Computed values

According to DFT (r2SCAN), ScPd3Sn (Cmcm) has a Re εr at 633 nm wavelength of 1.7 and an imaginary dielectric function ε2(633 nm) of 14.
At the DFT (r2SCAN) level, BaPdAs2 (Cmcm) shows a Re εr at 633 nm wavelength of -1.7 and an imaginary dielectric function ε2(633 nm) of 9.4.
According to DFT (r2SCAN), MgIn5Sn2 (Pbam) has a Re εr at 633 nm wavelength of -40 and an imaginary dielectric function ε2(633 nm) of 19.
At the DFT (r2SCAN) level, La6CoIr2Pt (R3) shows a Re εr at 633 nm wavelength of 0.38 and an imaginary dielectric function ε2(633 nm) of 16.
At the DFT (r2SCAN) level, YMg7Ni5 (Imm2) shows a Re εr at 633 nm wavelength of -6.8 and an imaginary dielectric function ε2(633 nm) of 15.
According to DFT (r2SCAN), Ba3InGaSi2 (Imm2) has a Re εr at 633 nm wavelength of 8.8 and an imaginary dielectric function ε2(633 nm) of 14.
According to r2SCAN+rVV10, DyScSb (P4/nmm) has a Re εr at 633 nm wavelength of 4.7 and an imaginary dielectric function ε2(633 nm) of 11.
At the DFT (r2SCAN) level, Rh2AgB (P-3m1) shows a Re εr at 633 nm wavelength of -6.9 and an imaginary dielectric function ε2(633 nm) of 13.